First-principles data

- S5Sc5Si (#12): DFT (r2SCAN) density of states within about 0.4 eV of the Fermi level 0.215 states/eV per atom
- Hf2NZr (#52): r2SCAN+SOC density of states within about 0.4 eV of the Fermi level 0.569 states/eV per atom